First-principles data

* ordered Sc0.5Al0.5N (R-3m), (10-10) surface, 3.5 Å slab: PET-MAD-S 1.6 (machine-learned potential) surface energy 2.45 J m⁻²
* HfO2 (P42/nmc), (100) surface, 8.9 Å slab: GGA-PBE (remark: doubtful: it includes the strain energy of another functional's geometry) surface energy 1.50 J m⁻²
* fluorite-type CoSi2 (Fm-3m), (111) surface, 15.3 Å film: DFT-LDA (remark: doubtful: it includes the strain energy of another functional's geometry) surface energy 1.79 J m⁻²
* Pb2SnSe3 (I4/mmm), (100) surface, 4.3 Å slab: GGA-PBEsol surface energy 0.25 J m⁻²
* Hf3Ge2 (P4/mbm), (100) surface, 10.8 Å slab: GGA-PBE surface energy 2.11 J m⁻²
* LaRu2P2 (I4/mmm), (101) surface, 7.6 Å slab: PET-MAD-S 1.6 (machine-learned potential) surface energy 1.64 J m⁻²
* NbWSi4 (C2/m), (100) surface, 12.1 Å slab: GGA-PBE surface energy 2.08 J m⁻²
* MnFePtCo (P4mm), (110) surface, 8.0 Å slab: PET-OMat-S (machine-learned potential) surface energy 1.95 J m⁻²